Simulation summary

r²SCAN predicts that ScHfCu2 (Fm-3m) has a volume of 17 Å³ per atom. r²SCAN predicts that Cs3Pu(PO4)2 (C2/m) has a volume of 18 Å³ per atom. r²SCAN+U gives SrCo3Pd4O12 (Im-3) a volume of 11 Å³ per atom. r²SCAN gives Fr2NaMgF6 (Fm-3m) a volume of 17 Å³ per atom.